Calculated properties

r2SCAN meta-GGA run on cubic perovskite SrTaO3 finished: theoretical density = 8.02 g/cc, signed distance to the hull of all other phases (positive above) = 74 meV/atom, cohesive energy = 6.78 eV/atom, D(EF) = 0.22 per eV per atom
r2SCAN meta-GGA run on In6Ga (Pbcm) finished: theoretical density = 7.08 g/cc, cohesive energy = 2.44 eV/atom, D(EF) = 0.44 per eV per atom
r²SCAN+rVV10 run on K2PrSbS4 (C2) finished: theoretical density = 3.58 g/cc
r2SCAN meta-GGA run on Cs7Ag4 (P3) finished: theoretical density = 2.75 g/cc, signed distance to the hull of all other phases (positive above) = 25 meV/atom, cohesive energy = 1.45 eV/atom, D(EF) = 0.74 per eV per atom
r2SCAN meta-GGA run on cubic HfO2 (Fm-3m) finished: theoretical density = 10.86 g/cc, signed distance to the hull of all other phases (positive above) = 78 meV/atom, cohesive energy = 7.77 eV/atom [experimental value: density 10.3 g/cm³ (fluorite, high-temperature phase); HfO2 (phase not stated): cohesive energy 7.815 eV per atom (heats of formation)]
r²SCAN+rVV10 run on TlAgBi2Se4 (R-3m) finished: theoretical density = 8.08 g/cc, signed distance to the hull of all other phases (positive above) = 1 meV/atom, cohesive energy = 3.09 eV/atom
r2SCAN meta-GGA run on Nb3V5O20 (P4) finished: theoretical density = 3.92 g/cc, signed distance to the hull of all other phases (positive above) = 16 meV/atom, cohesive energy = 6.19 eV/atom
r2SCAN meta-GGA run on Fe3Co3Ni2 (R-3m) finished: theoretical density = 8.52 g/cc, signed distance to the hull of all other phases (positive above) = 70 meV/atom, cohesive energy = 4.79 eV/atom, D(EF) = 0.69 per eV per atom
r2SCAN meta-GGA run on KCu2Au3 (P6/mmm) finished: theoretical density = 10.97 g/cc, signed distance to the hull of all other phases (positive above) = 45 meV/atom, cohesive energy = 3.30 eV/atom, D(EF) = 0.27 per eV per atom
r²SCAN+U run on K2Fe(SeO3)2 (R-3m) finished: theoretical density = 3.88 g/cc, signed distance to the hull of all other phases (positive above) = 12 meV/atom
r²SCAN+rVV10 run on Rb6PdH2 (C2/m) finished: theoretical density = 2.09 g/cc, signed distance to the hull of all other phases (positive above) = 48 meV/atom, cohesive energy = 1.68 eV/atom, D(EF) = 0.42 per eV per atom
r²SCAN+U run on NiNb2O6 (P42/mnm) finished: theoretical density = 5.55 g/cc, signed distance to the hull of all other phases (positive above) = 30 meV/atom
r2SCAN meta-GGA run on MgAu2O4 (I41/amd) finished: theoretical density = 7.91 g/cc, cohesive energy = 3.75 eV/atom
GGA-PBEsol run on Tb3Al (Pm-3m) finished: theoretical density = 8.09 g/cc, signed distance to the hull of all other phases (positive above) = 11 meV/atom, D(EF) = 1.17 per eV per atom
GGA-PBEsol run on ScW2B4 (Immm) finished: theoretical density = 10.98 g/cc, signed distance to the hull of all other phases (positive above) = -6 meV/atom, D(EF) = 0.19 per eV per atom
r2SCAN meta-GGA run on Au5CdSi (Cmcm) finished: theoretical density = 14.83 g/cc, signed distance to the hull of all other phases (positive above) = 104 meV/atom, cohesive energy = 3.26 eV/atom, D(EF) = 0.28 per eV per atom
GGA-PBEsol run on antifluorite Be2B (Fm-3m) finished: theoretical density = 2.03 g/cc, signed distance to the hull of all other phases (positive above) = 97 meV/atom, D(EF) = 0.25 per eV per atom [experimental value: density 1.89 g/cm³ (theoretical density)]
r²SCAN+rVV10 run on Ac2AgIn (Fm-3m) finished: theoretical density = 8.61 g/cc, signed distance to the hull of all other phases (positive above) = 22 meV/atom, cohesive energy = 3.77 eV/atom, D(EF) = 0.64 per eV per atom
r2SCAN meta-GGA run on TiTa3Re2C (Fd-3m) finished: theoretical density = 15.50 g/cc, signed distance to the hull of all other phases (positive above) = 162 meV/atom, cohesive energy = 7.79 eV/atom, D(EF) = 0.36 per eV per atom
r2SCAN meta-GGA run on RaO (Fm-3m) finished: theoretical density = 8.54 g/cc, signed distance to the hull of all other phases (positive above) = -548 meV/atom, cohesive energy = 4.68 eV/atom
r2SCAN meta-GGA run on Ga3O4 (P2/m) finished: theoretical density = 5.18 g/cc, cohesive energy = 4.76 eV/atom
r2SCAN meta-GGA run on Li3GeSb3Te7 (R3) finished: theoretical density = 5.52 g/cc, signed distance to the hull of all other phases (positive above) = 25 meV/atom, cohesive energy = 2.73 eV/atom
r²SCANh run on CsZr2Ti3NbO13 (P-1) finished: theoretical density = 3.66 g/cc, signed distance to the hull of all other phases (positive above) = 76 meV/atom
r²SCAN+rVV10 run on SrCa3Al2Ge2O12 (Pm) finished: theoretical density = 4.77 g/cc, signed distance to the hull of all other phases (positive above) = 100 meV/atom, cohesive energy = 5.66 eV/atom, D(EF) = 0.36 per eV per atom